Computed values

ilmenite-type calcium tin oxide, ε_[0001] = -0.5%, uniaxial | rev-vdW-DF2 | E$_{strain}$: 0.149 meV atom⁻¹ | uniaxial normal stress (compression negative): -0.685 GPa
HfSe2, sheet, +2.4% uniaxial strain in its plane, at right angles to a shortest lattice vector | r2SCAN meta-GGA | E$_{strain}$: 4.931 meV atom⁻¹ | in-plane uniaxial stress (+ tensile, − compressive): 1.687 N/m